First-principles data

bare Co(0001) slab, Ge atom (bonded to 4 Co of the surface) of reacted GeCl4 (split into Ge (on Co) and 4 × Cl (on Co)), coverage 1.19 per nm²
functional: PBEsol ΔSCF on r²SCAN+rVV10 geometries
remark: not checked against measurements; a 3p hole stands in for the 3d one; other products may be lower
core-level Ge 3d5/2 binding-energy shift (relative to Ge bonded to 4 Cl in gaseous GeCl4, after adding the adsorbate-free surface's work function): -5.48 eV

bare Cu(111) slab, Ge atom (bonded to 4 N) of intact adsorbed Ge(NMe2)4, coverage 1.14 per nm²
functional: r²SCAN ΔSCF on r²SCAN+rVV10 geometries
remark: not checked against measurements; a 3p hole stands in for the 3d one; the hole is probably overscreened in this small cell
core-level Ge 3d5/2 binding-energy shift (relative to Ge bonded to 4 N in gaseous Ge(NMe2)4, after adding the adsorbate-free surface's work function): 0.79 eV
final-state (screening) part of the Ge 3d5/2 shift (relative to Ge bonded to 4 N in gaseous Ge(NMe2)4, after adding the adsorbate-free surface's work function): -1.57 eV